DFT results

hexagonal Zn2Ti6C in P-62m | r2SCAN+SOC | volume 14.7 Å³ per atom